DFT results

crystal  space group  method  convex hull distance ΔE$_{hull}$ [meV per atom]  atomisation energy per atom [eV atom⁻¹]  mass density [g cm⁻³]  formation energy with SOC [eV atom⁻¹]
Ag2BiAlSe4  Pmn21  r²SCAN+rVV10  83  3.37  5.95  -0.410